- SnTeS4 (C2/m), sheet, 2 ML: LDA CBM depth below vacuum 5.33 eV
- TiGeO4 (C2/m), (110) facet, 3.5 Å slab: HISS CBM depth below vacuum 4.08 eV
- PdCo3SiGe3 (Cm): PBEsol elastic Debye temperature θD 363.4 K
- α-trimagnesium dinitride, F-for-N substitution (FN) (site 1 of 2), 1/16 substitution: rev-vdW-DF2 (remark: doubtful: it includes the strain energy of another functional's geometry) ΔE_sub -1.28 eV
- Ba3Mg3Au6ZnCd2 (C2): LDA (remark: doubtful: it includes the strain energy of another functional's geometry) enthalpy of mixing ΔH_mix from the C2 end members BaMgAu2Zn and BaMgAu2Cd 5.525 meV atom⁻¹
- Ag2CuSnSe4 (I-4), neutral Ag interstitial, 32-atom cell, from the pure elements: GAM (remark: doubtful: it includes the strain energy of another functional's geometry) formation energy E_f 0.77 eV
- Ca2BN2F (Pnma), (001) facet, 5.0 Å slab: HISS E_vac − E_VBM 4.45 eV
- MnAuSe4 (P2/m): optB88-vdW electronic DOS in a window of about ±0.4 eV centered on the Fermi energy 0.403 states/eV per atom, spin polarization around the Fermi energy -54.22 %, maximum local spin moment 2.145 μB
- WMo (Amm2): r2SCAN+SOC electronic DOS in a window of about ±0.2 eV centered on the Fermi energy 0.483 states/eV per atom
- Ta8Mo (I4/mmm), (110) facet, 13.9 Å slab: HSE06 (remark: doubtful: it includes the strain energy of another functional's geometry) surface formation energy 2.70 J m⁻²
- MgAuZn2 (I-4m2), (100) facet, 10.1 Å slab: AM05 surface formation energy 1.34 J m⁻²
- Rb3TaSe2Po2 (Fmm2), (110) facet, 21.2 Å slab: SCAN+rVV10 E_vac − E_VBM 4.99 eV
- RuCu4Ni4 (I4/mmm): rev-vdW-DF2 theoretical bandgap energy 0.00 eV
- YScInAl (F-43m), neutral Y vacancy defect (VY), 32-atom host supercell, chemical potentials taken from the elemental phases: PET-OMAD-S (machine-learned potential) formation energy E_f 1.28 eV
- CsCoC4O4 (I-4): HSE06 theoretical widest gap in the density of states around EF 5.065 eV, theoretical electronic gap between occupied and empty levels 5.065 eV
- SrAu2Cu (R-3m), (10-10) surface, 6.4 Å film: HSE06 workfunction 3.58 eV
- MgYPd2 (P4/mmm): PET-OMat-S (machine-learned potential) elastic constant C44 33.85 GPa, νH 0.348, longitudinal sound velocity vl (polycrystalline) 4.165 km/s, aggregate shear-wave velocity VS 2.011 km/s, elastic Debye temperature θD 251.7 K
- MgY3Ir2 (P4/mmm), (110) facet, 9.8 Å slab: PBEsol surface formation energy 1.19 J m⁻²
- Cu3Al (P3m1), (11-20) facet, 4.0 Å slab: HSE06 (remark: doubtful: it includes the strain energy of another functional's geometry) surface formation energy 1.41 J m⁻²
- Ca3Pt2In3 (P-62m), (10-10) surface, 6.4 Å film: HSEsol (remark: doubtful: it includes the strain energy of another functional's geometry) surface formation energy 0.97 J m⁻²
- CaRhCu4 (F-43m), neutral Rh vacancy defect (VRh), simulation box of 24 atoms: optB88-vdW electronic DOS in a window of about ±0.4 eV centered on the Fermi energy 0.409 states/eV per atom
- Hf2Zr2SSe7 (P3m1), As-for-Se substitution (AsSe) (site 2 of 7), 1/28 substitution: HSE06+D3(BJ) (remark: doubtful: it includes the strain energy of another functional's geometry) ΔE_sub 2.49 eV
- BiIn3Te6 (P21/m), sheet, 1L: HSE06+D3(BJ) theoretical lowest direct bandgap 0.980 eV
- GaAl6P3As4 (P-1): HSEsol electronic DOS in a window of about ±0.4 eV centered on the Fermi energy 0.299 states/eV per atom